Computed values

(010) BiPbFr surface in Imm2, No. 44, 10.8 Å thick by HSE12 → calculated direct gap E<sub>g</sub>,dir 1.087 eV
(100) BiPO<sub>4</sub> surface in Cmcm, No. 63, 7.0 Å thick by PBEsol+D3(BJ) → calculated direct gap E<sub>g</sub>,dir 4.126 eV